r2SCAN on HSE06 geometries predicts that carbon substituting for oxygen neighboring lanthanum substituting for hafnium in baddeleyite-type hafnia (charge +2, spin 1/2, on the O site with 3 Hf at a mean 2.08 Å, about C1 symmetry, nucleus: Hf with 7 O at 2.04 to 2.26 Å and 1 C at 2.47 Å, 2.47 Å from the atom with the most spin) (remark: the isotropic part lacks core polarization) has a ¹⁷⁷Hf isotropic hyperfine parameter a_iso of -12.8 MHz and a ¹⁷⁷Hf anisotropic hyperfine parameter b (A∥ = a + 2b) of 1.69 MHz.